Formula & Space group & Case & Functional & Remark & Result \\
\hline
ordered Hf0.5Zr0.5O2 & Pc, no. 7 & pair made of F incorporated on the O sublattice and Ti incorporated on the Hf sublattice (F_O–Ti_Hf), polar orthorhombic phase, Hf and Zr in alternate (001) planes, charge 0, spin 1/2, on the O site with 2 Hf and 1 Zr at a mean 2.11 Å, about C1 symmetry, nucleus: Zr with 7 O at 2.04 to 2.25 Å, 3.35 Å from the atom with the most spin & PBEsol on HSE06 geometries & not checked against measurements & quadrupole coupling eQVzz/h of ⁹¹Zr 16.0 MHz \\
m-zirconium(IV) oxide & - & pair made of Al incorporated on the Zr sublattice and Y incorporated on the Zr sublattice (Al_Zr–Y_Zr), charge -1, spin 1/2, about C1 symmetry, nucleus: Zr with 7 O at 2.05 to 2.28 Å, 6.76 Å from the atom with the most spin & hybrid DFT (HSE06) & this charge is never the stable one & quadrupole coupling eQVzz/h of ⁹¹Zr -24.0 MHz; field-gradient asymmetry η 0.11; net spin on the atom (in its Voronoi cell) 0.000 electrons \\
HfO2 (hafnium(IV) oxide) & Pca2_1, no. 29 & pair made of C incorporated on the O sublattice and Zr incorporated on the Hf sublattice (C_O–Zr_Hf), charge +1, spin 1/2, on the O site with 4 Hf at a mean 2.18 Å, about C1 symmetry, nucleus: Zr with 7 O at 1.97 to 2.80 Å and 1 C at 2.25 Å, part of the defect, 2.25 Å from the atom with the most spin & hybrid DFT (HSE06) & the electron may be partly the host's own & quadrupole coupling eQVzz/h of ⁹¹Zr 49.6 MHz; field-gradient asymmetry η 0.58; net spin on the atom (in its Voronoi cell) 0.001 electrons; net s spin on the atom (in its PAW sphere) -0.001 electrons; net d spin on the atom (in its PAW sphere) -0.001 electrons \\
ZrSiO4 & I41/amd & N on O's site next to N on O's site, charge -1, spin 1/2, about C1 symmetry, nucleus: Zr with 7 O at 2.12 to 2.35 Å and 1 N at 2.19 Å, 4.77 Å from the atom with the most spin & r2SCAN on HSE06 geometries & this charge is never the stable one & quadrupole coupling eQVzz/h of ⁹¹Zr 18.7 MHz; net spin on the atom (in its Voronoi cell) 0.012 electrons \\